We ran PBE on rhombohedral NbTaW$_2$Mo$_4$ (R$\bar{3}$m) (remark: doubtful: it includes the strain energy of another functional's geometry) and found that its heat of formation is -0.10 eV/atom.

We ran PBEsol on Ce1 F6 Tl3 (Fm-3m) (under 0.5 GPa pressure) and found that its mean density of states in a window of roughly ±0.2 eV centred on E$_F$ is 0.475 states/eV per atom, its electron spin polarization in an energy window around E$_F$ is 61.00 % and its largest atomic spin magnetic moment is 0.645 μB.